First-principles data

Formula; System; Method; Remark; Total magnetic moment per cell [μB]; Maximum site-projected spin moment [μB]
stannite CdCu2GeTe4; Lu_{Cd} defect, substitution level 1/4; HSEsol; doubtful; 0.250; 0.032